Formula  Symmetry  Case  Theory  Remark  Result
amorphous SiO<sub>2</sub> surface bearing 4.1 OH groups per nm²  -  H2O adsorbed on a full inhibitor layer of methanesulfonic acid (bound by MeSO3H + OH* → CH3SO3* + H2O; 3.4 per nm²), cell footprint 1.45 nm²  r2SCAN+rVV10  one patch of a glass that a learned potential made; the slab has a lower form  d<sub>min</sub>(H_molecule–O_surface) 1.99 Å; sum of the Bader net atomic charges over the adsorbed molecule -0.01 e
amorphous InGaZnO4 of low density (5.24 g/cm³)  -  O atom (bonded to 2 In and 1 Zn; 3.45 Å from the defect) at interstitial H (charge -1; as H on metal; nearest metals Zn at 1.7 Å, Zn at 1.8 Å, In at 3.1 Å, In at 3.4 Å and Zn at 3.7 Å)  HSE06 on r2SCAN geometries  such values missed their lab check; a learned potential made the glass; the structure isn't a minimum in HSE06; usually not the lowest form at this charge; includes a lasting rearrangement of the glass; the sign means little, as η is near 1  ¹⁷O C_Q -5.04 MHz
gaseous VF⁻  -  anion of: vanadium monofluoride  ωB97M-V//ωB97X-D3(BJ)  -  lowest-energy spin multiplicity 4
B1-phase Ga<sub>0.75</sub>Sc<sub>0.25</sub>N with Lu occupying 2.08% of cation sites  -  zero stress, one Ga<sub>35</sub>Sc<sub>12</sub>LuN<sub>48</sub> special quasirandom structure (SQS)  r2SCAN+rVV10  -  average effective coordination number of N 5.9; average bond length of N 2.145 Å
dissociation of adsorbed Ru(CH<sub>2</sub>CHCCH<sub>2</sub>) into Ru* and CH<sub>2</sub>CHCCH<sub>2</sub>* on Ru(10-15)  -  -  RPBE//rev-vdW-DF2  this method puts whole depositions too far uphill  energy of reaction with all species adsorbed separately 0.09 eV
oxygen-deficient ferroelectric o-phase ZrO<sub>2</sub> (Pca2_1), uncompensated, O-site vacancy fraction 3.12%  -  epitaxial (111) film, 0% in-plane biaxial strain, Zr<sub>32</sub>O<sub>62</sub> supercell, single domain, 1 = long axis, 3 = direction of P with fluorite as reference  DFT (LDA)  not checked against measurements  elastic modulus C11 393 GPa; elastic modulus C22 374 GPa; elastic modulus C33 326 GPa; elastic modulus C23 123 GPa; elastic modulus C13 125 GPa; elastic modulus C12 167 GPa
Si(100)-(2×1), with one H on each dimer atom  -  etch step (*Si)2(*SiH)SiF + HF(g) → (*Si)2SiF2 + *SiH2 (HF breaking the Si-Si dimer bond; doped with P; P in place of a subsurface Si, two bonds from the site), 1.18 nm² cell  r2SCAN+rVV10  a state is metallic, and so sensitive to the k-mesh; for very heavy doping, and the dopant's effect is uncertain by about 0.1 eV  change in zero-point energy from the separated reactants to the product 0.03 eV
sulfur at the Σ9 (221)[1-10] symmetric tilt grain boundary in bcc molybdenum  -  solute at its minimum-energy site, area per solute 0.89 nm²  DFT-r2SCAN  -  minimum S-Mo distance from the solute 2.36 Å; Bader charge of the sulfur solute -1.20 e; V<sub>Vor</sub>(S solute) 14.0 Å3
W (110), bare  -  reaction MoCl5 → MoCl4* + Cl* at a full inhibitor layer of butylphosphonic acid (bound by BuPO3H2 → PC4H10O3* + ½ H2; 5.4 per nm²), surface cell area 1.48 nm², p = 10 Pa  transition-state theory on optB88-vdW//r2SCAN+rVV10  not checked against measurements; an unconfirmed saddle; each molecule is taken to wait as the bound ion; the adsorbed precursor is ionized, so this holds only at about one per cell; with estimated vibrations  Arrhenius activation energy of the reaction from the adsorbed state at 400 °C 1.14 eV; log k (base 10, k in s⁻¹) for the surface reaction from the adsorbed state at 400 °C 2.9; log10(r<sub>fwd</sub> / s⁻¹) per site at 400 °C, reverse reaction neglected 2.8
attack of H<sub>3</sub>PO<sub>4</sub>(aq) that breaks the Si–N bond of Si(NH<sub>2</sub>)<sub>2</sub>F-NHSiH<sub>3</sub> (a cluster representing silicon nitride)  -  no further explicit waters, etchant at 1 mol/L, associative path  DLPNO-CCSD(T)/CBS//B3LYP-D4 plus ωB97M-V/SMD solvation  this method missed its lab check  Gibbs free energy change from the separated reactants to the product complex at 25 °C -58.2 kJ/mol
SiO<sub>2</sub> (amorphous, Si:OH = 6:1, model formula Si<sub>36</sub>O<sub>75</sub>H<sub>6</sub>)  -  reaction Si-OH + NH3 → Si-NH2 + H2O of one molecule with one Si-OH bond, at one 1.61 Å bond picked as typical, with the attacked Si bonded to 4 O, and the leaving O to 1 H and 1 Si at an angle of 123° to the bond, with the molecule beside it, before it reacts  r2SCAN+rVV10  the glass is a bond-switching model  Bader charge on the attacked Si atom 3.26 e; Bader charge q(O) of the leaving atom -1.46 e; net atomic charge of the molecule's N from Bader analysis -1.20 e; Bader charge on the transferred H atom 0.40 e
vacuum-separated Hf<sub>0.5</sub>Zr<sub>0.5</sub>O<sub>2</sub> (100) slab containing 3 cation planes and constructed from the antipolar orthorhombic structure (space group Pbca)  -  10.0 x 5.2 x 5.1 Å reference cell for hkl, interleaved Hf and Zr planes, uncovered surfaces  one-shot HSE06 on r2SCAN+rVV10 orbitals and geometries  not checked against measurements; it may have no barrier to the lower form; only metastable; the k-mesh can miss a band edge  E<sub>EA</sub> from the bulk CB edge on the high-vacuum-level side of the film 2.99 eV; electron affinity measured from the bulk E<sub>C</sub> to the lower of the two surface vacuum levels 2.78 eV
amorphous oxide of In and Ga in the atomic ratio 1:2  -  O atom (bonded to 3 Ga; 2.39 Å from the defect) at an O vacancy holding one H (charge -1; as H on metal; the missing O was bonded to 2 In and 2 Ga; nearest metals Ga at 1.9 Å, Ga at 2.4 Å, In at 2.5 Å, In at 2.6 Å and In at 2.7 Å)  HSE06 on r2SCAN geometries  such values missed their lab check; a learned potential made the glass; metals trap two of the electrons, and in HSE06 such forms are almost never as stable as charge +1  ¹⁷O C_Q 3.21 MHz
Ni_3 cluster on the clean m-HfO<sub>2</sub>(-111) surface  -  no reaction with the surface  r2SCAN+rVV10  this method missed its lab check; the heaped form may be barely stable, or a saddle  energy of the heaped or upright form less the flat-lying form 0.39 eV
RhAl  Pm-3m  suspended (110)-oriented film, 0.63 nm in thickness,, 3 layers of atoms, upper face decorated with ordered hydrogen adatoms (8 nm⁻²), J ∥ [1-10], T = 300 K  RPBE on rescaled r2SCAN geometries  not checked against measurements  Sharvin conductance per width G<sub>Sh</sub>/W at a Fermi-level offset of -0.2 eV 4.77 G₀/nm; Sharvin conductance per width G<sub>Sh</sub>/W at a Fermi-level offset of -0.1 eV 5.16 G₀/nm; Sharvin conductance per width G<sub>Sh</sub>/W at a Fermi-level offset of +0.1 eV 4.41 G₀/nm; Sharvin conductance per width G<sub>Sh</sub>/W at a Fermi-level offset of +0.2 eV 4.03 G₀/nm
Mo(N(CH<sub>3</sub>)<sub>2</sub>)4 on the Si termination of Mo<sub>3</sub>Si(110)  -  -  optB88-vdW//rev-vdW-DF2  the same calculation in rev-vdW-DF2 missed its lab check; an adsorbed state has a lower form, perhaps behind a barrier  adsorption energy E<sub>ads</sub> (negative = bound) -1.39 eV; energy of formation from Mo(s), CH<sub>4</sub>(g), NH<sub>3</sub>(g) and H<sub>2</sub>(g) 7.44 eV